formula & symmetry & functional & result \\
\hline
Ba2PtBi5 & I4mm & r²SCAN+rVV10 & R(450 nm) 50 %; R(550 nm) 56 %; R(633 nm) 56 %; R(650 nm) 56 % \\
Ti$_{2}$RhSi$_{2}$ & P4/mbm & DFT-r2SCAN & L* value 77; CIE 1976 a* coordinate -1; b* -1; chroma in the CIE L*a*b* colour space 2 \\
PdInGa$_{3}$ & P2$_{1}$/m & DFT-r2SCAN & modulus of the indium nuclear quadrupole coupling e²Qq/h 188 MHz; In NQR frequency ν$_{NQR}$ (highest line) 29.7 MHz \\
Fe3Ga2Si3 & P-1 & DFT-r2SCAN & occupation n_3p per Si atom 2.8; occupied Si 3p band centre relative to the VBM -4.72 eV \\
Hf$_{3}$Pt$_{5}$ & P4/mmm & DFT-r2SCAN & L* value 68; CIE 1976 a* coordinate -2; b* -3; chroma in the CIE L*a*b* colour space 4 \\
NaAgSnSe$_{3}$ & P2$_{1}$/m & r²SCAN+rVV10 & mean Na Bader volume 9.5 Å³; mean Ag Bader volume 21.7 Å³; mean Sn Bader volume 17.4 Å³; mean Se Bader volume 33.6 Å³ \\
C$_{16}$H$_{10}$FNOS & P-1 & DFT-r2SCAN & r²SCAN energy gap without spin-orbit interaction 2.50 eV \\
TeSe2 & R-3m & r²SCAN+rVV10 & B/G ratio 2.02; longitudinal elastic wave velocity (v$_{l}$) 2.97 km/s; speed of sound (transverse waves) 1.62 km/s; average elastic wave velocity v$_{m}$ 1.81 km/s; Debye temperature T$_{D}$ 177 K; minimum lattice contribution to the thermal conductivity 0.37 W/mK \\